We ran RPBE on BePb3S3Se (R3m) and found that its conduction-band effective mass is 0.82 m_0. We ran optB86b-vdW on ordered In1.5Al0.5O3 (R3) and found that its conduction-band effective mass is 0.20 m_0. We ran GFN1-xTB (tight binding) on W3MoS6Se2 (P3m1) (+3% strain along [11-20], no Poisson relaxation) and found that its conduction-band effective mass is 0.83 m_0. When HfTi2SiO8 (Pmmm) (under an applied pressure of 7.5 GPa) is calculated with PBE, the conduction-band effective mass is 0.96 m_0. When RbNaMg2F6 (P4/mmm) is calculated with LDA, the conduction-band effective mass is 0.52 m_0. We ran PBEsol on ordered Sc0.75In0.25N (R-3m) and found that its conduction-band effective mass is 0.42 m_0. We ran PBE on Zn2InGaAl2O8 (Pm) and found that its conduction-band effective mass is 0.25 m_0. When SiO2 (Ima2) is calculated with revPBE+D3 (remark: doubtful: it relaxed to a cell whose proportions differ from the given one's by over 8%), the conduction-band effective mass is 1.19 m_0. Experiment gives SiO2 (amorphous) an electron mass of 0.5 m_e (film, tunnelling effective mass, thermally grown thin oxide, Fowler-Nordheim tunnelling). When cubic RbPbI3 (Pm-3m) is calculated with PBEsol, the conduction-band effective mass is 0.17 m_0. When KLiTaNbO6 (C2) (on the lattice of LiAgTaNbO6) is calculated with WC (remark: doubtful), the conduction-band effective mass is 3.76 m_0. When Pb2TeO5 (C2/c) is calculated with PBEsol, the conduction-band effective mass is 0.48 m_0. We ran LDA on a sheet of CdTeMoO6 and found that its conduction-band effective mass is 0.98 m_0.